formula	symmetry	theory	remark	formation enthalpy [eV per atom]	experiment
trigonal InGaAsSb	P3m1, trigonal	DFT (LDA)	-	-0.2	-
FeSi-type CoSi	-	PET-OMat-S (machine-learned potential)	-	-0.6	formation enthalpy -100 kJ/mol (298 K)
cubic titanium gallium carbide Ti2Ga6C	Fm-3m, cubic	DFT-PBE	doubtful: it includes the strain energy of another functional's geometry	0.3	-
HfW2GeO8	P4/mmm	DFT-PBEsol	-	-2.1	-